DFT results

Ag6Ga [R-3]; r2SCAN meta-GGA; atomic volume 17.2 Å3/atom
PbUBr₆ [C2/c]; r2SCAN+rVV10; mean Bader effective charge QB of Pb 1.20 e; mean Bader effective charge QB of U 2.22 e; mean Bader effective charge QB of Br -0.57 e
In4PbBi3 [I4/mcm]; r2SCAN+rVV10; real dielectric function ε1(633 nm) -33; ε2 at 633 nm 31
Ti₆RhSb₂ [P6̄2m]; r2SCAN meta-GGA; atomic volume 17.9 Å3/atom
BaRh₂GaGe [I4mm]; r2SCAN meta-GGA; ρλ along the worst axis 29.7 ×10⁻¹⁶ Ω m²
BaIr₂Cu [R3m]; r2SCAN meta-GGA; shear modulus 37.3 GPa; E 99.1 GPa; Poisson's coefficient ν 0.33; ρ_calc 10.6 g/cm3; K 87.1 GPa; Ranganathan–Ostoja-Starzewski anisotropy index 9.6
Y₂Zn₂Se [R3̄m]; r2SCAN meta-GGA; imaginary part of the interband dielectric function at 0.5 eV 30; imaginary part of the interband dielectric function at 0.75 eV 25; imaginary part of the interband dielectric function at 1 eV 22; imaginary part of the interband dielectric function at 1.25 eV 21; imaginary part of the interband dielectric function at 1.5 eV 15; imaginary part of the interband dielectric function at 2 eV 8.4
Ta₂Fe₃Pt₄ [C2/m]; r2SCAN meta-GGA; elastic stiffness C11 369 GPa; elastic stiffness C12 194 GPa; elastic stiffness C13 151 GPa; elastic stiffness C22 294 GPa; elastic stiffness C23 211 GPa; elastic stiffness C33 307 GPa
Y4SbAs2Se [P2/m]; r2SCAN+rVV10; elastic stiffness C44 67.0 GPa; elastic stiffness C55 67.6 GPa; elastic stiffness C66 54.2 GPa; elastic stiffness C15 -21.8 GPa; elastic stiffness C25 20.6 GPa; elastic stiffness C35 0.1 GPa
C₈H₁₂B₂N₄O₅ [P2₁2₁2]; r2SCAN+rVV10 shifted to the HSE06 gap; refractive index for 589 nm light polarised parallel to the a-axis 1.80; n (E ∥ b, λ = 589 nm) 1.80; c-axis refractive index at 589 nm 1.56
C8H7BrO2Ru [P-1]; r2SCAN+rVV10 shifted to the HSE06 gap; RI (long-wavelength limit) 1.87; high-frequency dielectric constant ε∞ 3.50; optical constant n at 589 nm 1.92; long-wavelength birefringence 0.167; Δn(589 nm) 0.194; Abbe no. 24
Cs₂AgGdBr₆ [Fm3̄m]; r2SCAN+rVV10; nearest-neighbour Gd–Br distance 2.80 Å; nearest-neighbour Ag–Br distance 2.81 Å; nearest-neighbour Cs–Br distance 3.96 Å
MgZrPtAu [F4̄3m], recoil-free γ-ray resonance absorption by gold-197; r2SCAN meta-GGA; quadrupolar splitting for Au 0.00 mm/s
IrPdIn₂ [Fm3̄m]; r2SCAN meta-GGA; spectral position of the reflectivity minimum 450 nm; reflectance at the dip 33 %
FeAl₂O₄ (iron aluminate) [I4₁/amd]; r2SCAN+U; E_form -2.86 eV per atom; vs lab value: FeAl2O4 (Fd-3m): formation enthalpy -472.18 kcal/mol (298 K)
Mn₅Co [C2/m]; r2SCAN meta-GGA; manganese 3d density of states at the Fermi energy per eV per manganese atom 0.40; cobalt 3d density of states at the Fermi energy per eV per cobalt atom 0.16